{"compound": "TaS2", "space_group": "R-3m", "system": "Zn substituting for Ta, 1 in 8", "method": "r²SCAN+D3(BJ)", "density of states within about 0.4 eV of the Fermi level [states/eV per atom]": 0.353}
{"compound": "Al2InPSb2", "space_group": "Cm", "method": "HSE06 hybrid DFT", "lattice constant a [Å]": 7.402, "lattice constant b [Å]": 4.278, "lattice constant c [Å]": 10.59, "density [g/cm³]": 4.388, "mean distance to the nearest neighbour [Å]": 2.596, "mean distance from P to its 4 nearest neighbours [Å]": 2.550}
{"compound": "NiSrSi3", "space_group": "I4mm", "system": "(1 0 0) surface plane, 12.4 Å slab", "method": "MGGAC", "calculated band gap [eV]": 0.00}
{"compound": "Zr3Te2", "space_group": "I4/mmm", "system": "I substituting for Te, 1 in 10", "method": "DFT-LDA", "remark": "doubtful: it includes the strain energy of another functional's geometry", "substitution energy [eV]": 0.06}
{"compound": "In3AgTi4", "space_group": "I4/mmm", "system": "neutral In-site vacancy (next to 4 In and 8 Ti), simulation box of 32 atoms", "method": "r2SCAN meta-GGA", "density of states within about 0.4 eV of the Fermi level [states/eV per atom]": 1.048}
{"compound": "Al3AuSc2", "space_group": "R-3m", "system": "neutral Al antisite on the Sc site, simulation box of 24 atoms", "method": "HSE06 hybrid DFT", "density of states within about 0.4 eV of the Fermi level [states/eV per atom]": 0.497}
{"compound": "Zr2Pd3CoSi4", "space_group": "C222", "method": "r2SCAN meta-GGA", "mean distance from Pd to its 4 nearest neighbours [Å]": 2.402}
{"compound": "HfZr3S8", "space_group": "R-3m", "method": "SevenNet-l3i5+D3(BJ) (machine-learned potential)", "bulk modulus [GPa]": 43}
{"compound": "Ga2Mg5Ca", "space_group": "Immm", "method": "MS-B86bl", "density of states within about 0.4 eV of the Fermi level [states/eV per atom]": 0.375}
{"compound": "Zn4CuSc5", "space_group": "P4/mmm", "system": "neutral Cu antisite on the Sc site (site 3 of 3), pure-element reservoirs, 40-atom supercell", "method": "PET-OMAD-S (machine-learned potential)", "formation energy [eV]": 0.96}
{"compound": "Ga3Pt2Sc3", "space_group": "P-62m", "system": "(10-10) surface plane, 18.3 Å slab", "method": "mTASK", "work function [eV]": 2.86}
{"compound": "CrIr2Pd", "space_group": "R-3m", "system": "(11-20) surface, 5.4 Å film", "method": "r2SCAN meta-GGA", "density of states within about 0.2 eV of the Fermi level [states/eV per atom]": 1.038}
{"compound": "Ga2Cd5Mg", "space_group": "Amm2", "method": "DFT-LDA", "density of states within about 0.4 eV of the Fermi level [states/eV per atom]": 0.343}
{"compound": "CoIr3Si2", "space_group": "Pmc21", "system": "neutral Co antisite on the Ir site (next to 8 Ir and 5 Si), simulation box of 24 atoms", "method": "DFT-LDA", "density of states within about 0.4 eV of the Fermi level [states/eV per atom]": 0.786, "spin polarisation near the Fermi level [%]": -6.57, "net spin moment of the cell [μB]": 2.022, "largest spin moment on one atom [μB]": 0.443}
{"compound": "Mg14SiSb", "space_group": "P-6m2", "system": "neutral Mg vacancy (next to 12 Mg), 32-atom cell", "method": "DFT (PBEsol)", "density of states within about 0.4 eV of the Fermi level [states/eV per atom]": 0.395}
{"compound": "PtCo4PdCu2", "space_group": "P4/mmm", "method": "HSE06 hybrid DFT", "density of states within about 0.4 eV of the Fermi level [states/eV per atom]": 0.391, "spin polarisation near the Fermi level [%]": -49.36, "largest spin moment on one atom [μB]": 2.255}